{"formula": "Ir3Fe", "sg": "Pm-3m, cubic", "case": "nickel on the iron site (Ni_{Fe}), sublattice concentration 1/8", "xc": "DFT (r2SCAN)", "unit cell dimension a [Å]": 3.807, "average distance from the dopant site to its 12 nearest neighbors [Å]": 2.685, "volume change per atom [%]": -0.342}
{"formula": "Al6Ag2NiCo3", "sg": "I4mm, tetragonal", "xc": "DFT (r2SCAN)", "total magnetic moment per atom [Bohr magnetons per atom]": 0.20}
{"formula": "Al4NiRhIr2", "sg": "P4mm, tetragonal", "case": "neutral vacancy on the aluminum sublattice (V_{Al}) (next to 6 Al, 4 Ir and 4 Ni), supercell of 32 atoms", "xc": "TM", "electronic DOS in a window of about ±0.4 eV centered on the Fermi energy [states/eV per atom]": 0.272}
{"formula": "NpH3 (neptunium trihydride)", "sg": "P-3m1, trigonal", "case": "strontium on the neptunium site (Sr_{Np}), sublattice concentration 1/12", "xc": "DFT (r2SCAN)", "electronic DOS in a window of about ±0.4 eV centered on the Fermi energy [states/eV per atom]": 0.348, "spin polarization around the Fermi energy [%]": 1.94, "total magnetic moment per cell [μB]": 4.557, "largest on-site spin moment [μB]": 3.722}
{"formula": "Ag5Pd6Mg", "sg": "Cmmm, orthorhombic", "xc": "PET-MAD-S 1.6 (machine-learned potential)", "polycrystalline shear modulus in the Voigt-Reuss-Hill approximation [GPa]": 35.18, "VRH-averaged elastic modulus E [GPa]": 95.80, "Hill-averaged Poisson ratio": 0.362, "aggregate compressional wave velocity V_P [km/s]": 3.956, "S-wave velocity of the polycrystalline material [km/s]": 1.842, "elastic Debye temperature θ_D [K]": 244.8}
{"formula": "Rh2MgCa2", "sg": "P4/mbm, tetragonal", "xc": "DFT (PBEsol)", "bulk modulus B_0 [GPa]": 67}
{"formula": "In2Zn3Se6", "sg": "R3, rhombohedral", "xc": "BEEF-vdW", "E_form [eV/atom]": -0.63}
{"formula": "LaRhPdSbAs", "sg": "P4/nmm", "case": "(100) surface, 13.4 Å film", "xc": "r2SCAN+SOC", "remark": "doubtful: it includes the strain energy of another functional's geometry", "surface formation energy [J m⁻²]": 1.06}